Simulation summary

hybrid DFT (HSE06) run on ferroelectric orthorhombic HfO2, Y(Hf) center, q = +1, S = 1, approximate C1 symmetry (remark: a lower, rearranged state exists; the defect's images may have set the spin's place; the electron may be partly the host's own) finished: total spin-up minus spin-down population of the Hf atoms = -0.08 electrons, total spin-up minus spin-down population of the O atoms = 2.07 electrons, total spin-up minus spin-down population of the Y atoms = 0.00 electrons
r²SCAN+rVV10 run on a 3-atom Co cluster on bare monoclinic ZrO2(-111), lowest form found, unreacted with the surface (remark: this method missed its lab check) finished: average energy per atom needed to remove all atoms of the cluster from the surface to vacuum as free atoms = 2.98 eV
r²SCAN + Landauer transport run on (30-31)[1-210] STGB in hcp Hf (remark: this method missed its lab check) finished: resistance-area product = 2.95 fΩ m², average reflection probability R = 60.2 %, area-normalized Landauer conductance = 0.2039 ×10¹⁵ S/m²
HSE06 on r²SCAN geometries run on amorphous Ga-Zn-O with Ga:Zn = 2:1, H atom (neighbours Ga at 1.56 Å (which has 3 O); nearest O at 2.58 and 2.75 Å) at interstitial H (charge -1; as H on metal; nearest metals Ga at 1.6 Å, Ga at 2.7 Å, Zn at 3.0 Å, Zn at 3.0 Å and Ga at 3.1 Å) (remark: such values missed their lab check, which had only other elements; a learned potential made the glass; usually not the lowest form at this charge) finished: ²H quadrupole coupling C_Q (eQV_zz/h) = 0.079 MHz, η (EFG) = 0.05
LAK on r²SCAN geometries run on amorphous In-Zn oxide (In:Zn = 2:1), O atom (bonded to 4 In; 3.44 Å from the defect) at an O vacancy holding one H (charge -1; as H on metal; the missing O was bonded to 3 In; nearest metals In at 1.9 Å, In at 2.0 Å, In at 2.7 Å, Zn at 3.0 Å and Zn at 3.1 Å) (remark: such values missed their lab check; a learned potential made the glass; it may ionize in a larger cell; metals trap two of the electrons, and in HSE06 such forms are almost never as stable as charge +1) finished: ¹⁷O quadrupole coupling constant (C_Q) = -1.56 MHz
optB86b-vdW on r²SCAN geometries run on Ru2Al3 (space group I4/mmm), Mg migration by the vacancy mechanism, on Ru's site, paired with a vacancy of Ru (remark: not checked against measurements) finished: solute–vacancy binding energy (positive = attractive) = 0.35 eV
harmonic transition-state theory on optB88-vdW//rev-vdW-DF2 run on CHCCHCC* → CHCC* + CHC* on the Al/Ir-terminated IrAl(110) surface with 15.6 preadsorbed Al atoms/nm², 1.02 nm² surface supercell (remark: the same calculation in rev-vdW-DF2 missed its lab check on clean surfaces' barriers; the surface itself rearranges; the barrier may be too high, as the path starts above the reactants' lowest state; the products may have a lower form, or attract) finished: lg(k_rev/s⁻¹) at 300 °C, site-normalised, unit coverages = 7.0
DD-PBE0 on HSE06 geometries run on rutile GeO2 (space group P4_2/mnm), nearest-neighbor Si(Ge)–Vac(O) pair, charge +1, spin 1/2, about C2v symmetry, nucleus: Ge with 6 O at 1.87 to 1.91 Å, 3.42 Å from the atom with the most spin, mean of 4 alike (remark: this charge is never the stable one; the isotropic part lacks core polarization) finished: isotropic ⁷³Ge hyperfine constant = -11.1 MHz, anisotropic ⁷³Ge hyperfine coupling constant b (A∥ = a + 2b) = -0.30 MHz
LAK on r²SCAN geometries run on amorphous In-Ga-Zn oxide (In:Ga:Zn = 1:2:1), In atom (bonded to 4 O; to 5 O without the defect; 2.44 Å from the defect) at an O vacancy (charge +2; the missing O was bonded to 2 In and 1 Ga; nearest metals Ga at 2.4 Å, In at 2.4 Å, In at 2.4 Å, Zn at 3.0 Å and In at 3.6 Å) (remark: such values missed their lab check, which had only other elements; a learned potential made the glass) finished: ¹¹⁵In quadrupolar coupling constant C_Q = -304 MHz
HSE06-D3(BJ)//r²SCAN+rVV10 run on (2×1)-reconstructed Ge(100) surface with each dimer atom capped by a single H, etch step (*Ge)2(*GeH)Ge• + CH3Cl(g) → (*Ge)2(*GeH)GeCl + CH3(g) (the dangling bond taking Cl from CH3Cl), 1.28 nm² supercell (remark: its k-points omit Γ, so the gap may be too wide) finished: theoretical Eg of the thin slab before reaction, surface states included = 1.09 eV, position of the slab's highest filled level prior to reaction, with the vacuum level set to zero = -5.11 eV, lowest unoccupied orbital energy of the initial slab on the absolute vacuum scale = -4.02 eV, theoretical thin-slab band gap including surface states at the transition state = 1.28 eV, theoretical thin-slab band gap including surface states after the reaction step and removal of any gaseous product = 1.75 eV, E_HOMO − E_vac of the slab (after the step, any gaseous product desorbed) = -5.42 eV
DFT (r2SCAN) run on 4H-SiC, nearest-neighbor Mg(Si)–O(C) pair, 4H host, complex of charge 0 spanning the Si site (4 C atoms 1.88–1.89 Å away) and the C site (4 Si atoms 1.88–1.90 Å away) (remark: such values missed their lab check) finished: initial-state Si 2p BE shift vs. the perfect crystal (avg. of 3 atoms, 2.4 Å from defect center) = 1.11 eV, initial-state C 1s core-level binding energy shift relative to the pristine crystal, averaged over 2 atoms at 2.6 Å from the defect center (lower value of 2 inequivalent site types at that distance) = -1.25 eV, initial-state ΔEB(C 1s) w.r.t. perfect crystal (one atom at r = 2.6 Å from defect center, higher-valued of 2 site types at this r) = -1.14 eV, initial-state C 1s BE shift vs. the perfect crystal (avg. of 4 atoms, 3.2 Å from defect center) = 0.32 eV, initial-state C 1s BE shift vs. the perfect crystal (avg. of 2 atoms, 3.6 Å from defect center) = 0.34 eV, initial-state C 1s BE shift vs. the perfect crystal (avg. of 2 atoms, 3.8 Å from defect center) = 0.28 eV
DFT (r2SCAN) run on a-In–Ga–Zn–O with cation ratio In:Ga:Zn = 1:4:1, O atom (bonded to 1 In and 2 Ga at 1.83 to 2.44 Å), pristine, quenched model 4 (remark: such values missed their lab check; a learned potential made the glass) finished: ¹⁷O quadrupole coupling constant (C_Q) = 5.86 MHz, η (EFG) = 0.34
optB88-vdW//rev-vdW-DF2 run on O3 adsorbed on Rh(211) precovered with 1.7 (MeCp) per nm², 1.78 nm² cell (remark: the same calculation in rev-vdW-DF2 missed its lab check on clean surfaces; an adsorbed state may be short-lived; it may split as it lands; the layer has a lower arrangement that the search missed) finished: binding energy to the surface (negative if bound) = -3.43 eV
harmonic transition-state theory on optB88-vdW//rev-vdW-DF2 run on dissociation of adsorbed cyclo[C(CCH3)CHCHCHCH] into cyclo[C(CCH2)CHCHCHCH]* and H* on Co/Si-terminated CoSi2(110) (remark: the same calculation in rev-vdW-DF2 missed its lab check on barriers) finished: lg(k_rev/s⁻¹) at 300 °C, site-normalised, unit coverages = 10.4
DFT (PBEsol) run on a 6-atom Au cluster on TiN(111), with a full layer of F in the places of the next N, lowest form found, unreacted with the surface (remark: the same calculation in r2SCAN+rVV10 missed its lab check; a larger cell may hold a lower, longer shape; rests on an intact structure that is metastable against reacting with the surface; an idealized termination) finished: dissociation energy into adsorbed 4-atom and 2-atom clusters = 3.23 eV, dissociation energy into adsorbed 3-atom and 3-atom clusters = 4.18 eV
hybrid DFT (HSE06) run on AlN, nearest-neighbor C(N)–Zr(Al) pair, charge -1, spin 1/2, about Cs symmetry, nucleus: Al with 4 N at 1.86 to 1.91 Å, 3.01 Å from the atom with the most spin (remark: the isotropic part lacks core polarization) finished: aluminum-27 A-tensor principal value closest to zero = 27.1 MHz, intermediate-magnitude principal component of A(²⁷Al) = 28.0 MHz, largest-magnitude principal value of the ²⁷Al hyperfine tensor = 28.6 MHz
HSE06 on r²SCAN geometries run on WSe2, W primary knock-on atom (PKA), 2H stacking, CN = 6 (Se), 150-atom cell, 0 K, cell parameters from r2SCAN+rVV10, launched about 3° from a bond line, towards the bonded atom, 3° off the nearest bond, 131° to c, miss distance 0.1 Å from the Se atom 2.5 Å in front, one MD trajectory, 17.2 eV PKA (remark: not checked against measurements) finished: E_stored (relaxed defect configuration) = 6.80 eV
rev-vdW-DF2//r²SCAN+rVV10 run on CO2 adsorbed on the fluorinated wurtzite ZnO(10-10) surface with a surface F density of 11.9 nm⁻², 0.75 intact molecules per nm² (remark: not checked against measurements; the surface is metastable, as it has a lower form) finished: ΔE_ads (negative means binding) = -0.21 eV
DFT (r2SCAN) run on amorphous In-Ga-O with In:Ga = 2:1, In atom (bonded to 4 O; 2.97 Å from the defect) at an O vacancy (charge +2; the missing O was bonded to 4 In; nearest metals In at 2.3 Å, In at 2.4 Å, In at 2.5 Å, In at 2.8 Å and In at 3.0 Å) (remark: such values missed their lab check, which had only other elements; a learned potential made the glass) finished: ¹¹⁵In quadrupolar coupling constant C_Q = 246 MHz, η (EFG) = 0.57
hybrid DFT (HSE06) run on boron interstitial near the heterointerface of an amorphous Al2O3 film on amorphous InGa3Zn2O8, 1.4 Å into the amorphous InGa3Zn2O8 from interface 2, bonded to 4 O at charge +3, bonded to 1 Ga + 2 O at charge +1 (remark: one site in one model; its depth differs with its charge) finished: net magnetic moment (spin only) in charge state +3 = 0.00 Bohr magnetons, B–O bond length, the shortest bond of the B atom, in charge state +3 = 1.463 Å, IAO charge of the B atom, charge state +3 = 0.61 e
DFT (r2SCAN) run on HfZrO4 (space group Pc), nearest-neighbor Mg(Hf)–Si(Hf) pair, C1-symmetric defect in the -2 charge state, polar orthorhombic host with alternating hafnium and zirconium (001) planes finished: average distance between the defect Si atom and 3 neighboring O atoms = 1.632 Å, total spin magnetic moment = 0 Bohr magnetons
r²SCAN+rVV10 run on α-cristobalite SiO2(101) with 4.9 single silanols per nm², reaction Sn-O-H* + SiH3(NiPr2) → Sn-O-SiH3* + HNiPr2 (next cycle's ligand exchange; following O-H* + SnCl4 → O-SnCl3* + HCl and then O-SnCl3* + H2O → O-SnCl2(OH)* + HCl and then O-SnCl2(OH)* + H2O → O-SnCl(OH)2* + HCl and then O-SnCl(OH)2* + H2O → O-Sn(OH)3* + HCl; the grafted Sn is bonded to one O and one OH of the surface), 1.63 nm² cell (remark: other bonds change too; the starting surface has a lower form) finished: zero-point vibrational energy (ZPVE) correction to the energy of reaction, from separated reactants to separated products = 0.04 eV
DFT (r2SCAN) run on polar orthorhombic (Pca21) Hf0.5Zr0.5O2 with Sn on 6.25% of the cation sites, clamped to the polar phase's (001) plane at +2% biaxial strain, in its own lowest orientation, one quasi-random Hf15Zr15Sn2O64 cell (remark: not checked against measurements) finished: theoretical bandgap (counting any defect levels) = 4.40 eV
binary-encounter-Bethe (BEB) theory on G0W0 levels//ωB97X-D3(BJ) run on gaseous TiCpMe3, name: (cyclopentadienyl)trimethyltitanium (remark: not checked against measurements) finished: Maxwellian-averaged ionization rate coefficient at an electron temperature of 2 eV = 9.6e-16 m³/s, Maxwellian-averaged ionization rate coefficient at an electron temperature of 3 eV = 6.9e-15 m³/s, Maxwellian-averaged ionization rate coefficient at an electron temperature of 5 eV = 4.1e-14 m³/s, Maxwellian-averaged ionization rate coefficient at an electron temperature of 10 eV = 2e-13 m³/s